Within DD-PBE0, interstitial hydrogen in amorphous gallium zinc oxide (Ga:Zn = 1:5) (150-atom cell, configuration 7) (remark: a learned potential made the glass; not checked against measurements) is found to have an energy below the CB edge at which the formation energies of the most stable +1 site and the most stable -1 site cross (hydride only for charge -1) of -0.19 eV and a (+1/-1) charge transition level below the conduction band minimum, between the most stable site of each charge state of -0.04 eV.
S on O's site in ferroelectric LiNbO3 [R3c] was studied in hybrid DFT (HSE06), where its shortest S–O separation, defect charge +6 equals 1.55 Å, its S displacement from the ideal lattice site, charge state +6 equals 2.22 Å, its shortest S–O separation, defect charge +2 equals 1.67 Å, its S displacement from the ideal lattice site, charge state +2 equals 0.71 Å, its shortest S–Li separation, defect charge 0 equals 2.21 Å and its S displacement from the ideal lattice site, charge state 0 equals 0.35 Å.